Simulation summary

Q: What does optB86b-vdW on r2SCAN geometries give for Ga_{i} diffusion in dinickel silicide [Pnma, orthorhombic] (c > a > b) (remark: not checked against measurements)?
A: The relative energy of the true interstitial configuration, referenced to the most stable configuration with the atom on a host site is 0.89 eV.

Q: What does RPBE on r2SCAN geometries give for Ta_{i} diffusion in tungsten carbide [P-6m2, hexagonal] (remark: not checked against measurements)?
A: The relative energy of the true interstitial configuration, referenced to the most stable configuration with the atom on a host site is 0.96 eV.